Al(N(CH3)2)(EtCp) adsorbed on Al/Ni-terminated NiAl(110)
functional: rev-vdW-DF2
shortest adsorbate-to-substrate Al–Ni bond distance: 2.44 angstrom
minimum Al(ads)-Al(surf) bond distance: 2.74 angstrom
shortest adsorbate-to-substrate N–Al bond distance: 2.06 angstrom
longest C–C bond in the adsorbed species: 1.53 angstrom
maximum Al-C bond length within the adsorbate: 2.18 angstrom
Al-N bond length of the adsorbed species: 1.96 angstrom